r2SCAN+rVV10 gives a Ge atom (in GeH; bonded to H, and to 3 Rh of the surface) of reacted GeH4 (split into GeH (on Rh) and 3 × H (on Rh)) on bare Rh(111) surface (surface coverage 1.01 nm⁻²) (remark: other products may be lower) a Ge–H bond length of 1.53 Å, a closest Ge–Rh contact distance to the surface of 2.36 Å, a longest adsorbate–surface Ge–Rh bond of 2.37 Å and a height relative to the topmost heavy atom of the surface before adsorption of 1.8 Å.
HSE06 on r2SCAN geometries predicts that an O atom (bonded to 2 In, 1 Ga and 1 Zn; 3.03 Å from the defect) at an O vacancy holding two H (charge 0; as two H on metals; the missing O was bonded to 1 In, 1 Ga and 2 Zn; nearest metals In at 1.9 Å, Zn at 2.4 Å, Zn at 2.4 Å, Ga at 2.7 Å and Zn at 3.4 Å) in amorphous oxide with a metal composition of In:Ga:Zn = 1:1:2 (remark: such values missed their lab check; a learned potential made the glass; includes a lasting rearrangement of the glass) has a ¹⁷O quadrupolar coupling constant C_Q of -3.98 MHz.
B2GP-PLYP-D3(BJ)//ωB97X-D3(BJ) gives the gas-phase dissociation RuOI → RuI + O (remark: not checked against measurements; a ground state's spin is unsure) a D_0 of 4.91 eV.
DFT-PBEsol predicts that (Zn, Zr)-codoped w-Al0.75Sc0.25N with Zn on 4.17% and Zr on 4.17% of cation sites (unstressed, disorder represented by a single Al32Sc12Zr2Zn2N48 quasirandom cell) has a clamped static relative permittivity perpendicular to the c axis of 10.12 and a static dielectric constant along c at fixed strain of 13.93.
DFT (r2SCAN) predicts that a Zn atom (bonded to 4 O; 2.60 Å from the defect) at interstitial H (charge +1; as a hydroxyl; nearest metals Zn at 2.3 Å, Ga at 2.4 Å, Zn at 2.6 Å, Zn at 2.8 Å and Ga at 3.1 Å) in amorphous Ga-Zn oxide (Ga:Zn = 2:1) (remark: not checked against measurements; a learned potential made the glass; without the cell's charged background, about 0.2 eV higher per unit of positive charge; with the core hole its sign may differ) has a Zn 1s BE shift (initial state only) vs. mean Zn BE of the defect-free film of -0.15 eV and an initial-state contribution to the Zn 1s binding energy shift, referenced to the same atom with no defect present of 0.34 eV.
LAK on r2SCAN geometries gives an O atom (bonded to 2 Ga and 1 Zn; 2.58 Å from the defect) at an O vacancy (charge +2; the missing O was bonded to 2 In and 1 Ga; nearest metals In at 2.2 Å, Ga at 2.3 Å, Zn at 2.8 Å and In at 3.3 Å) in low-density amorphous InGaZnO4 (4.75 g/cm³) (remark: such values missed their lab check; a learned potential made the glass; includes a lasting rearrangement of the glass) a ¹⁷O quadrupolar coupling constant C_Q of 4.96 MHz.
HISS gives a defect pair of Ca incorporated on the Ga sublattice and a vacancy on the N sublattice (CaGa–VN) in wurtzite gallium(III) nitride (overall spin moment 1 μB when the defect charge is +1, 0 μB when it is 0) a configuration-coordinate difference ΔQ between the q = +1 and q = 0 equilibrium geometries of 3.91 amu^½ Å and a maximum atomic displacement between charge states +1 and 0 of 0.29 Å.
r2SCAN+rVV10 predicts that pseudomorphic Cu on Al(111) (1 monolayer) has an E_vac − E_F of 4.69 eV, a minimum first-layer–substrate Al distance of 2.51 Å, a layer-resolved Hirshfeld spin moment per atom of the top layer, absolute value of 0.00 μB and a d-band center (ε_d) of the topmost layer relative to E_F of -2.80 eV.
DFT (r2SCAN) predicts that Hf0.5Zr0.5O2 doped with 12.5% Mo (cation-site basis) in the polar orthorhombic Pca2_1 phase, with 6.25% cation vacancies (cation-site basis) as charge compensation (cell and ions relaxed to zero stress, single Zr14Hf12Mo4O64 SQS cell, single-domain state, 1 along the long axis, 3 along P measured from the fluorite phase) (remark: not checked against measurements; the polar phase is strongly distorted) has an elastic stiffness C44 of 49 GPa, an elastic stiffness C55 of 25 GPa and an elastic stiffness C66 of 68 GPa.
HSE06 ΔSCF on r2SCAN geometries gives Zr on Hf's site next to interstitial O in monoclinic HfO2 [P21/c] (charge -2, atom: Hf with 8 O at 2.05 to 2.36 Å, 2.1 Å from the defect) (remark: such values missed their lab check, which had only other elements; the frozen core may make Hf's shifts 10 to 20% too large) a ΔBE(Hf 4f) vs. defect-free bulk of -0.67 eV.
ωB97X-D3(BJ) predicts that gaseous Ru(EtCp)Et(CO)2⁺ (doublet, cation of: dicarbonyl(ethyl)(ethylcyclopentadienyl)ruthenium) has a zero-point vibrational energy (ZPVE) of 6.120 eV.
hybrid DFT (HSE06) gives Al on Si's site next to a vacancy of N in Si2N2O [Cmc21] (charge +1, spin 1/2, about C1 symmetry, nucleus: Si with 1 O at 1.59 Å and 2 N at 1.69 Å, 3.12 Å from the atom with the most spin) (remark: this charge is never the stable one; not fully relaxed; the isotropic part lacks core polarization) a ²⁹Si a_iso of -141 MHz and a ²⁹Si dipolar hyperfine coupling T (A∥ = a_iso + 2T) of -19.6 MHz.